Computed values

| crystal | space group | case | method | remark | result |
|---|---|---|---|---|---|
| barium aluminate | Ama2 | -1% biaxial strain in the (001) plane | DFT-r2SCAN | - | maximum first-shell bond length around oxygen 1.755 Å; perpendicular strain ε_⊥ along the (001) normal 0.832 % |
| cadmium metastannate | P21/m | -1.5% uniaxial strain along [010] | DFT-r2SCAN | - | maximum first-shell bond length around oxygen 2.266 Å; avg. transverse strain ε_T 0.366 % |
| O4WY | Cmmm | - | DFT-r2SCAN | - | maximum first-shell bond length around oxygen 2.414 Å |
| O9YZr4 | P1 | at 5 GPa | DFT-r2SCAN | - | maximum first-shell bond length around oxygen 2.697 Å; volumetric change -2.376 % |
| Mg2MoO8Sc2W | C2/m | +1.5% uniaxial strain along [010] | DFT-HSE06 | not the ground state | maximum first-shell bond length around oxygen 2.145 Å; avg. transverse strain ε_T -0.468 % |
| brookite titanium dioxide | Pbca | -0.8% uniaxial strain along [001] | DFT-r2SCAN | - | maximum first-shell bond length around oxygen 2.055 Å; avg. transverse strain ε_T 0.291 % |
| AuBiOTe | Cmme | - | DFT-HSE06 | - | maximum first-shell bond length around oxygen 2.365 Å |
| MnO3Sr2 | Immm | +1% uniaxial strain along [010] | DFT-r2SCAN | - | maximum first-shell bond length around oxygen 1.966 Å; avg. transverse strain ε_T -0.241 % |
| carbon dioxide | C2 | -1% biaxial strain in the (001) plane | DFT-r2SCAN | - | maximum first-shell bond length around oxygen 1.408 Å; perpendicular strain ε_⊥ along the (001) normal 0.659 % |
| zinc metatitanate | P-1 | -1% biaxial strain in the (001) plane | DFT-r2SCAN | - | maximum first-shell bond length around oxygen 2.156 Å; perpendicular strain ε_⊥ along the (001) normal 1.117 % |
| Rh2O3(II)-type gallium oxide | - | -1% uniaxial strain along [001] | DFT-HSE06 | - | maximum first-shell bond length around oxygen 2.148 Å; avg. transverse strain ε_T 0.297 % |
| B4Ca2Co4NO | Cmmm | - | DFT-r2SCAN | - | maximum first-shell bond length around oxygen 1.563 Å |